First-principles data

Q: What does HISS give for interstitial O near the interface of SiO₂ on Si₀.₇₅Ge₀.₂₅(001) strained to Si (7.0 Å into the Si0.75Ge0.25 from interface 2, bonded to 2 Si at charge 0, Fermi level at the VBM of Si0.75Ge0.25, against O2 molecules) (remark: one site in one model; not converged with the cell's size; not checked against measurements)?
A: The defect formation energy in charge state 0 is -2.94 eV.

Task: estimate the RPBE//rev-vdW-DF2 result for SiH3 adsorbed on Si-terminated MnP-type RhSi(011) (axes b < a < c) precovered with 4.4 CH2CHCH2 per nm² (1.58 nm² surface supercell) (remark: the same calculation in rev-vdW-DF2 missed its lab check on clean surfaces).
Answer: formation energy with SiH₄(g) and H₂(g) as reference states 0.27 eV

Q: What does DFT-r2SCAN give for a Si vacancy near the Al₂O₃/Si(001) interface (4.6 Å into the Si from interface 2, the lower (001) face of Si against Al2O3, at a site bonded to 4 Si, Fermi level at the VBM of Si, against Si) (remark: one site in one model; not checked against measurements)?
A: The defect formation energy in charge state +2 is 4.00 eV, the defect formation energy in charge state +1 is 3.68 eV and the defect formation energy in charge state 0 is 3.61 eV.

Task: estimate the DFT-HSE06 result for interstitial C near the SiO₂ interfaces with the +c and −c polar faces of 4H-SiC (interface model 3) (3.6 Å into the 4H-SiC from interface 2, the C face, (000-1), of 4H-SiC against SiO2, bonded to 1 C + 3 Si at charge +2, bonded to 1 C + 3 Si at charge -2, Fermi level at the VBM of 4H-SiC, against graphite) (remark: one site in one model; not checked against measurements).
Answer: defect formation energy in charge state +2 3.60 eV, defect formation energy in charge state +1 4.42 eV and defect formation energy in charge state 0 5.93 eV

Task: estimate the r²SCAN+rVV10//rev-vdW-DF2 result for CH₂C(O)CHC(CH)O/Rh(100) (remark: the same calculation in rev-vdW-DF2 missed its lab check).
Answer: formation energy relative to CH₄(g), H₂O(g) and H₂(g) 5.00 eV

Q: What does RPBE//rev-vdW-DF2 give for AlH(CH₃)(ads) on (Al,Ir)-terminated IrAl(110) with Cl preadsorbed at 7.8 nm⁻² (1.02 nm² surface supercell) (remark: the same calculation in rev-vdW-DF2 missed its lab check on clean surfaces; the layer rearranges into a higher form than its reference, and a lower one may exist)?
A: The E_form (ref. Al(s), CH₄(g)) is -0.92 eV.

Q: What does rev-vdW-DF2 give for Al(iPr-amd)Cl adsorbed on Al-terminated Ni2Al3(10-11) (iPr-amd: N,N'-diisopropylacetamidinate) (remark: this method missed its lab check)?
A: The energy of formation from Al(s), CH₄(g), NH₃(g), HCl(g) and H₂(g) is 2.47 eV.

Q: What does rev-vdW-DF2 give for Mo(C6H6) adsorbed on Mo/Si-terminated tetragonal MoSi2(110) (remark: this method missed its lab check)?
A: The formation energy, ΔE_form, using solid Mo, CH₄ gas and H₂ gas as references is 5.77 eV.

Task: estimate the HISS result for an N vacancy near the interface of SiO2 on the polar faces of Al0.25Ga0.75N (0.7 Å into the Al0.25Ga0.75N from interface 2, the N face, (000-1), of Al0.25Ga0.75N against SiO2, at a site bonded to 1 Al + 2 Ga + 1 Si, Fermi level at the VBM of Al0.25Ga0.75N, against N2 molecules) (remark: one site in one model; the defect moves or rebonds away from this site; includes a wider rearrangement of the stack; its rebonding leaves an atom further out short of a bond; not checked against measurements).
Answer: defect formation energy in charge state +2 -1.27 eV

Task: estimate the HISS result for magnesium on the indium site near the interface of a-HfO₂ on a-In₃GaZn₂O₈ (1.1 Å into the amorphous In3GaZn2O8 from interface 2, at a site bonded to 6 O, Fermi level at the VBM of amorphous In3GaZn2O8, against hcp Mg and tetragonal In) (remark: one site in one model; a hybrid's energy for a metal is a doubtful reference; not checked against measurements).
Answer: defect formation energy in charge state -1 0.98 eV

Q: What does optB88-vdW//rev-vdW-DF2 give for Ir(CH₂CH)(C₂H₄)/Ir(100) (remark: the same calculation in rev-vdW-DF2 missed its lab check)?
A: The formation energy, ΔE_form, using solid Ir, CH₄ gas and H₂ gas as references is 2.38 eV.

Q: What does RPBE//rev-vdW-DF2 give for SiH₃SiH₂SiH₂ on TaSi₂(10-12) with Si termination and an Cl precoverage of 9.2 per nm² (1.53 nm² surface supercell) (remark: the same calculation in rev-vdW-DF2 missed its lab check on clean surfaces; the surface itself rearranges; the layer rearranges into a higher form than its reference, and a lower one may exist; the layer has a lower arrangement that the search missed; may include a further rebuilding of the surface; the layer is metastable)?
A: The formation energy with SiH₄(g) and H₂(g) as reference states is 2.33 eV.

Q: What does RPBE//rev-vdW-DF2 give for CH3CHOH adsorbed on Mo(110) precovered with 1.7 C6H6 per nm² (1.75 nm² cell) (remark: the same calculation in rev-vdW-DF2 missed its lab check on clean surfaces)?
A: The formation energy relative to CH₄(g), H₂O(g) and H₂(g) is 2.64 eV.

Task: estimate the HISS result for interstitial F in non-crystalline In-Ga oxide of metal ratio In:Ga = 1:1 (mean over sites, Fermi level at the conduction band minimum, against ½F₂) (remark: a learned potential made the glass; not checked against measurements).
Answer: formation energy in charge state -1 -3.59 eV

Q: What does DFT-HSE06 give for an O vacancy near the interface of amorphous HfO2 on amorphous Al2O3 (0.9 Å into the amorphous Al2O3 from interface 1, at a site bonded to 2 Al + 1 Hf, Fermi level at the VBM of amorphous HfO2, against O2 molecules) (remark: one site in one model; a lower structure may be missing; not checked against measurements)?
A: The defect formation energy in charge state +2 is -0.70 eV.

Task: estimate the HISS result for interstitial O near the interface of amorphous Al2O3 on amorphous InGaZn4O7 (5.1 Å into the amorphous Al2O3 from interface 1, bonded to 3 Al at charge 0, bonded to 3 Al at charge -2, Fermi level at the VBM of amorphous InGaZn4O7, against O2 molecules) (remark: one site in one model; the defect moves or rebonds away from this site; not checked against measurements).
Answer: defect formation energy in charge state 0 1.25 eV and defect formation energy in charge state -1 3.74 eV

Task: estimate the DFT-r2SCAN result for nitrogen on the oxygen site near the interface of a-HfO₂ on a-InGaZn₄O₇ (1.7 Å into the amorphous HfO2 from interface 2, at a site bonded to 3 Hf, Fermi level at the VBM of amorphous InGaZn4O7, against N2 molecules and O2 molecules) (remark: one site in one model; includes a wider rearrangement of the stack; not converged with the cell's size; not checked against measurements).
Answer: defect formation energy in charge state +5 -1.75 eV, defect formation energy in charge state +4 -0.27 eV and defect formation energy in charge state +3 1.87 eV

Task: estimate the r²SCAN+rVV10//rev-vdW-DF2 result for Rh(CH₂CHCH) adsorbed on (110)-oriented, Al/Rh-terminated RhAl after predeposition of 11.9 Al atoms per nm² (1.01 nm² surface supercell) (remark: the same calculation in rev-vdW-DF2 missed its lab check on clean surfaces).
Answer: formation energy, ΔE_form, using solid Rh, CH₄ gas and H₂ gas as references 1.17 eV

Task: estimate the DD-PBE0 result for oxygen vacancy in 3:1:2 amorphous In-Mg-Zn oxide (In:Mg:Zn cation ratio) (mean over sites, Fermi level at the conduction band minimum, against ½O₂) (remark: a learned potential made the glass; not checked against measurements).
Answer: formation energy in charge state +2 3.16 eV

Task: estimate the r²SCAN+rVV10 result for interstitial H near the interface of h-BN on monolayer WSe2 (0.5 Å into the monolayer WSe2 from interface 2, bonded to 1 N at charge +1, bonded to 1 B at charge -1, Fermi level at the VBM of monolayer WSe2, against H2 molecules) (remark: one site in one model; includes a wider rearrangement of the stack; not converged with the cell's size; not checked against measurements).
Answer: defect formation energy in charge state +1 0.63 eV

Q: What does DFT-HSE06 give for a near-interface Ga vacancy, HfO₂ on (110) GaAs (1.1 Å into the GaAs from interface 2, the lower (110) face of GaAs against HfO2, at a site bonded to 3 As + 1 O, Fermi level at the VBM of GaAs, against α-Ga) (remark: one site in one model; includes a wider rearrangement of the stack; not converged with the cell's size; a hybrid's energy for a metal is a doubtful reference; not checked against measurements)?
A: The defect formation energy in charge state -2 is 4.13 eV and the defect formation energy in charge state -3 is 4.46 eV.

Q: What does DFT-HSE06 give for interstitial H atom in the vicinity of the a-Y₂O₃/a-SiO₂ interface (5.6 Å into the amorphous Y2O3 from interface 2, bonded to 1 O + 1 Y at charge +1, bonded to 4 Y at charge -2, Fermi level at the VBM of amorphous Y2O3, against H2 molecules) (remark: one site in one model; its depth differs with its charge; not checked against measurements)?
A: The defect formation energy in charge state -1 is 2.88 eV and the defect formation energy in charge state -2 is 8.28 eV.

Task: estimate the RPBE//rev-vdW-DF2 result for SiH₃SiH₂ on Si-terminated NbSi₂(10-12) with 3.9 preadsorbed N(CH₃)₂ per nm² (1.53 nm² surface supercell) (remark: the same calculation in rev-vdW-DF2 missed its lab check on clean surfaces; the surface itself rearranges; the layer rearranges into a higher form than its reference, and a lower one may exist; an adsorbed state may be short-lived).
Answer: formation energy with SiH₄(g) and H₂(g) as reference states 0.56 eV and adsorption energy relative to that on the clean surface (positive = destabilized) 1.05 eV

Task: estimate the DFT-r2SCAN result for interstitial H near the interface of nitrided SiO2 on Si(110) (interface 1, 9.4 Å on the Si side, 2 Si coordination for charge +1, 1 Si coordination for charge -1, E_F = E_V of Si, μ referenced to H₂ molecules) (remark: one site in one model; its depth differs with its charge; not checked against measurements).
Answer: defect formation energy in charge state -1 2.17 eV